First-principles data

r2SCAN predicts that a (103) slab of Ag<sub>2</sub>CaS<sub>2</sub> (I4<sub>1</sub>/amd, No. 141) has a surface energy of 0.55 J/m2.

PBEsol gives a (010) slab of B<sub>2</sub>N<sub>5</sub>Nb<sub>11</sub> (Pmn2<sub>1</sub>, No. 31) a surface energy of 2.77 J/m2.

r2SCAN gives a (110) slab of Mn<sub>16</sub>Nb<sub>7</sub>Sn<sub>8</sub>Ta (F-43m, No. 216) a surface energy of 1.41 J/m2.

r²SCAN+rVV10 predicts that a (11-20) slab of FeHfPd<sub>3</sub>Sb<sub>4</sub>Sc<sub>3</sub> (R3m, No. 160) has a surface energy of 1.58 J/m2.

r²SCAN+rVV10 predicts that a (001) slab of Hg<sub>2</sub>KTe<sub>4</sub>Tl (I-42m, No. 121) has a surface energy of 0.02 J/m2.

r2SCAN gives the (001) surface of AlMoSiO5 (Pmc21) a surface energy of 0.99 J/m2.

r²SCAN+rVV10 predicts that a (001) slab of Ge<sub>4</sub>Sb<sub>2</sub>Sn<sub>3</sub>Te<sub>10</sub>Zn<sub>11</sub> (I-4m2, No. 119) has a surface energy of 0.56 J/m2.

r²SCAN+rVV10 gives a (021) slab of BHMg<sub>2</sub>O<sub>4</sub> (Pnma, No. 62) a surface energy of 0.95 J/m2.